1. zinc-blende ZnS, S$_\text{Zn}$, charge +2, atom: S with 2 S at 1.99 to 2.13 Å, part of the defect: PBEsol ΔSCF on r²SCAN geometries (remark: such values missed their lab check, which had only other elements) core-level S 2p binding-energy shift (relative to the perfect crystal) 2.21 eV
2. monoclinic HfO2 (P21/c), S on O's site next to Y on Hf's site, charge +1, on the O site with 3 Hf at 2.04 to 2.14 Å, atom: S with 1 O at 1.71 Å, 3 Hf at 2.51 to 2.67 Å and 1 Y at 2.71 Å, part of the defect: PBEsol ΔSCF on r²SCAN geometries (remark: such values missed their lab check, which had only other elements) core-level S 2p binding-energy shift (relative to S on O's site at charge 0) 2.70 eV